| crystal | case | functional | remark | result |
|---|---|---|---|---|
| elementary step Rh(CH2CHCH2)(CO)2* + H* ⟶ Rh(CO)2* + CH3CHCH2* on H-precovered Rh(111) at 9.9 H per nm² | slab area 1.01 × 10⁻¹⁴ cm² per cell | harmonic transition-state theory on r²SCAN+rVV10//rev-vdW-DF2 | the same calculation in rev-vdW-DF2 missed its lab check on clean surfaces' barriers; the saddle has no imaginary mode on a rigid slab; the barrier may be too low, as DFT didn't follow the whole path; DFT didn't follow the whole path; the saddle is mainly another motion than the bond's breaking; the slab's lower magnetic state isn't used; may be too fast, as any rise to the separated fragments isn't counted | 200 °C forward rate constant per site at unit coverages, log10(k/s⁻¹) -4.7; 300 °C forward rate constant per site at unit coverages, log10(k/s⁻¹) -1.5; 400 °C forward rate constant per site at unit coverages, log10(k/s⁻¹) 0.8 |
| the reaction Al(CH3)3* + MoCl5* → Al(CH3)3Cl* + MoCl4* on Mo(111) | - | harmonic transition-state theory on RPBE//rev-vdW-DF2 | only an estimate, as no saddle converged; further bonds break past the saddle | 200 °C forward rate constant per site at unit coverages, log10(k/s⁻¹) 6.0; 300 °C forward rate constant per site at unit coverages, log10(k/s⁻¹) 7.0; 400 °C forward rate constant per site at unit coverages, log10(k/s⁻¹) 7.6; log10 of the reverse reaction rate per site in s⁻¹ at unit coverages and 300 °C 12.1 |